[DFT-LDA] LaN (I-43m) (remark: doubtful: it includes the strain energy of another functional's geometry): formation energy = -1.26 eV per atom [experiment: LaN (Fm-3m): formation enthalpy -299.4 kJ/mol (298 K)]